First-principles data

Q: What does AM05 give for CsSnH (P2_1/m) (remark: doubtful: it includes the strain energy of another functional's geometry)?
A: The energy of formation is -0.20 eV/atom.

Q: What does HSE give for ZrIn6 (Fm-3m)?
A: The energy of formation is -0.14 eV/atom.